DFT results

| Compound | Symmetry | Functional | Remark | Result |
|---|---|---|---|---|
| Sc4SiCSb | Cmcm | r2SCAN meta-GGA | - | ΔE<sub>f</sub> -0.87 eV per atom |
| CaVSbO<sub>6</sub> | P-31c | r2SCAN meta-GGA | - | energy separation between the two highest valence bands 0.00 eV |
| Ca2BiNiO6 | P21/m | HSE06 hybrid DFT | - | maximum absolute local magnetic moment on Ni (atomic-sphere integration) 1.21 μ_B; maximum absolute local magnetic moment on O (atomic-sphere integration) 0.24 μ_B |
| cesium gold bromide Cs<sub>2</sub>AuBr<sub>7</sub> | I4/mmm | r²SCAN+rVV10 | - | effective mass of conduction electrons within the a–b plane 0.24 m0 |
| rubidium tetrafluoroferrate(III) (RbFeF<sub>4</sub>) | P4/mmm | HSE06 hybrid DFT | - | theoretical bandgap 4.92 eV |
| vanadium oxytrifluoride (VOF<sub>3</sub>) | P2<sub>1</sub>/c | r²SCAN+rVV10 | - | effective mass of electrons 9.70 m0 |
| Ti<sub>2</sub>AgZn<sub>3</sub> intermetallic | P4/mmm | r2SCAN meta-GGA | - | real relative permittivity (n² − k²) at 633 nm -4.9; imaginary part of the dielectric function at 633 nm 18 |
| magnesium nickel boride MgNi<sub>3</sub>B<sub>2</sub> | P6<sub>4</sub>22 | r2SCAN meta-GGA | metallic, and in good metals electrons carry most of the heat | electronic contribution to the thermal conductivity at 300 K (Wiedemann–Franz law) 22 W/mK; B/G 2.15; P-wave velocity V<sub>P</sub> 7.34 km s⁻¹; transverse wave speed c<sub>T</sub> 3.94 km s⁻¹; average elastic wave velocity v<sub>m</sub> 4.40 km s⁻¹; Debye temperature (Θ<sub>D</sub>) 611 K; minimum lattice thermal conductivity 1.8 W/mK |